Computed values

1. wurtzite AlN in P63mc, Si on Al's site next to a vacancy of N, charge -3, spin 1/2, about Cs symmetry, nucleus: Al with 4 N at 1.83 to 2.03 Å, 2.77 Å from the atom with the most spin: PBEsol on HSE06 geometries (remark: the isotropic part lacks core polarization) isotropic ²⁷Al hyperfine coupling a -4.59 MHz, axial ²⁷Al hyperfine coupling b (A∥ = a + 2b) 0.15 MHz
2. α-alumina in R-3c, N substituting for O next to Zn substituting for Al (NO–ZnAl), charge 0, spin 1, about C1 symmetry, nucleus: Al with 5 O at 1.84 to 1.96 Å and 1 N at 1.94 Å, 1.94 Å from the atom with the most spin: PBEsol on HSE06 geometries (remark: the isotropic part lacks core polarization) isotropic ²⁷Al hyperfine coupling a -11.6 MHz, axial ²⁷Al hyperfine coupling b (A∥ = a + 2b) 2.08 MHz